At the DFT-r2SCAN level, cubic Mg₂Sc₆O in Fm-3m (partner: GaN(10-10)) shows an adhesion energy per unit area on GaN(10−10) from r2SCAN DFT of 2.89 J/m2, a r2SCAN ratio of work of adhesion on GaN(10−10) to work of cohesion of 1.02 and an interface energy with GaN(10−10) (r2SCAN) of 0.39 J/m2. According to DFT-r2SCAN, cubic In₂Sc₆B in Fm-3m (partner: GaN(10-10), face: (3 1 1)) has an adhesion energy per unit area on GaN(10−10) from r2SCAN DFT of 2.72 J/m2.